Compound & System & Theory & Remark & Vertical charge transition level above the VBM of amorphous InGaZn4O7 (charge +1 → +2) [eV] & Ionic relaxation energy in charge state +2 after a vertical transition from charge state +1 [eV] & ΔQ (+2/+1) [amu^½ Å] \\
\hline
interstitial C near the a-Al2O3/a-InGaZn4O7 interface & 1.3 Å into the amorphous Al2O3 from interface 2, bonded to 2 O + 1 Zn at charge +2, bonded to 1 Al + 1 In + 2 O at charge 0 & DFT-HSE06 & one site in one model; one charge is only metastable; includes a wider rearrangement of the stack; not converged with the cell's size; its depth differs with its charge; this method missed its lab check; includes rebonding & 0.42 & 2.74 & 24.7 \\